1. surface-hydroxylated (0001) α-Al2O3 (areal density of bridging OH = 15.3 nm⁻²), C atom (bonded to 2 O and C) of intact adsorbed CF3COOH, adsorption density 0.73 nm⁻²: r2SCAN+rVV10 (remark: partly dissociated, with a bond stretched by over 18%) shortest bond length C-O 1.23 Å, longest bond length C-O 1.28 Å, bond length C-C 1.55 Å, height above the adsorbate-free surface's top heavy atom 3.0 Å
2. amorphous SiO2 with 4.1 OH per nm², C atom (in a molecule with no bond to the surface; bonded to 2 O and C) of intact adsorbed tBuCOOH, coverage 0.69 per nm²: r2SCAN+rVV10 (remark: one small patch, and a learned potential made the glass; the surface is metastable, as it has a lower form) shortest bond length C-O 1.23 Å, longest bond length C-O 1.32 Å, bond length C-C 1.51 Å, height above the adsorbate-free surface's top heavy atom -0.2 Å
3. O(2×2)/Ru(0001) surface with hcp-site O at 1/4 ML coverage, C atom (bonded to 2 O and C) of intact adsorbed tBuCOOH, adsorption density 0.99 nm⁻²: r2SCAN+rVV10 shortest bond length C-O 1.24 Å, longest bond length C-O 1.31 Å, bond length C-C 1.51 Å, height above the adsorbate-free surface's top heavy atom 2.0 Å
4. bare Mo(110), C atom (bonded to 2 O and C, and to Mo of the surface) of intact adsorbed EtCOOH, coverage 0.89 per nm²: r2SCAN+rVV10 shortest bond length C-O 1.44 Å, longest bond length C-O 1.45 Å, bond length C-C 1.50 Å, bond length C-Mo (to the surface) 2.17 Å, height above the adsorbate-free surface's top heavy atom 2.1 Å
5. clean In2O3(111) (bixbyite, space group Ia-3), C atom (in C2H3O2; bonded to 2 O and C) of reacted acetic acid (split into C2H3O2 (on In) and H (on O)), adsorption density 0.56 nm⁻²: r2SCAN+rVV10 (remark: other products may be lower) shortest bond length C-O 1.26 Å, longest bond length C-O 1.28 Å, bond length C-C 1.50 Å, height above the adsorbate-free surface's top heavy atom 1.3 Å
6. a-Si3N4 with 4.3 NH2 sites and 4.3 NH sites per nm² of surface, C atom (in C2F3O2; bonded to 2 O and C) of reacted CF3COOH (split into C2F3O2 (on Si) and H (on N)), adsorption density 0.86 nm⁻²: r2SCAN+rVV10 (remark: one small patch, and a learned potential made the glass; the surface is metastable, as it has a lower form; other products may be lower) shortest bond length C-O 1.20 Å, longest bond length C-O 1.31 Å, bond length C-C 1.55 Å, height above the adsorbate-free surface's top heavy atom 1.0 Å
7. hydroxylated monoclinic HfO2(-111), with 2.3 terminal OH and 2.3 bridging OH per nm², C atom (bonded to 2 O, and to O and Hf of the surface) of intact adsorbed CO2, coverage 0.76 per nm²: r2SCAN+rVV10 (remark: at best metastable, as a reacted form is lower) shortest bond length C-O 1.24 Å, longest bond length C-O 1.26 Å, bond length C-O (to the surface) 1.37 Å, bond length C-Hf (to the surface) 2.66 Å, height above the adsorbate-free surface's top heavy atom -0.2 Å
8. clean NiAl(110), C atom (bonded to 2 O and C) of intact adsorbed acetic acid, adsorption density 1.08 nm⁻²: r2SCAN+rVV10 (remark: at best metastable, as a reacted form is lower) shortest bond length C-O 1.24 Å, longest bond length C-O 1.30 Å, bond length C-C 1.49 Å, height above the adsorbate-free surface's top heavy atom 3.1 Å